- wurtzite gallium(III) nitride in P6₃mc, gallium–nitrogen divacancy (V_Ga–V_N), charge +3, spin 3/2, about Cs symmetry, nucleus: Ga with 4 N at 1.93 to 1.95 Å, 1.93 Å from the atom with the most spin, mean of 2 alike: DD-PBE0 on HSE06 geometries (remark: a state with opposed spins is lower; the ground state is unsure) CQ(⁶⁹Ga) -9.43 MHz, Voronoi spin population of the atom -0.003 electrons
- amorphous InGaZnO4, Ga atom (bonded to 4 O; 3.30 Å from the defect) at interstitial H (charge -1; as a hydroxyl; nearest metals Zn at 2.6 Å, Zn at 2.7 Å, In at 2.7 Å, Ga at 3.1 Å and Ga at 3.3 Å): r²SCAN (remark: not checked against measurements; a learned potential made the glass; metals trap two of the electrons, and in HSE06 such forms are almost never as stable as charge +1; includes a lasting rearrangement of the glass; without the cell's charged background, about 0.2 eV higher per unit of positive charge; with the core hole its sign may differ) initial-state Ga 1s core-level shift (CLS) from the mean Ga binding energy in the defect-free film -0.29 eV, ΔEB(Ga 1s, initial state) with respect to the same site in the defect-free cell 0.13 eV
- amorphous Al2O3 with 7.2 OH per nm², reaction O-H* + Ta(NMe2)5 → O-Ta(NMe2)4* + HNMe2 (Ta(NMe2)5 = pentakis(dimethylamido)tantalum), 1.11 nm² cell: ωB97M-V//r2SCAN+rVV10 (remark: r2SCAN+rVV10 missed its lab check on barriers; crowded by its periodic images; includes a rearrangement of the surface; one patch of a glass that a learned potential made; other bonds change too; the slab has a lower form) activation energy from the adsorbed state 0.58 eV
- AlMeCl2 adsorbed on α-quartz SiO2(0001) with 9.7 geminal silanols per nm², non-dissociative adsorption, θ = 0.70 nm⁻²: RPBE-D3//r2SCAN+rVV10 (remark: the same calculation in r2SCAN+rVV10 missed its lab check; counts from the monomer, though the vapour can be largely dimers) E_ads (negative for stable adsorption) -1.20 eV
- CHCHCHCHCCHC* → CCHCHCHCCHC* + H* on Ru(101̄1): rev-vdW-DF2 C-H bond length in the transition state (breaking bond) 1.46 angstrom, imaginary frequency of the transition state (magnitude, rigid slab) 672 cm^-1, net Bader charge of the adsorbate at the transition state -1.38 e, ZPVE correction to the forward barrier height -0.14 eV
- Mg_Ir defect 4.4 Å beneath the Al/Ir-terminated (110) surface of IrAl: RPBE on rescaled rev-vdW-DF2 geometries (remark: the same calculation in rev-vdW-DF2 missed its lab check on pure metals) reaction energy ΔE for host + Mg(s) → Mg-substituted host + Ir(s) 1.86 eV
- gas-phase dissociation BF3(OMe2) → BF3 + Me2O: ωB97M-V//ωB97X-D3(BJ) (remark: not checked against measurements) bond dissociation energy (BDE) at 0 K 0.60 eV
- unsupported 6-cation-layer HfO₂ (110) slab cleaved from the tetragonal P42/nmc phase, Miller indices referred to a 3.6 × 3.6 × 5.2 Å cell, under +3% biaxial strain, clean surfaces, symmetry-constrained: LDA on r2SCAN+rVV10 geometries (remark: not checked against measurements; keeps its phase only while its symmetry is held) E_surf (mean of both faces, relative to the equally strained crystal) 2.4 J m⁻², relative energy (unstrained monoclinic P21/c bulk taken as zero) 929.1 meV per cation, magnitude of the vacuum-level offset between the two faces 0.00 eV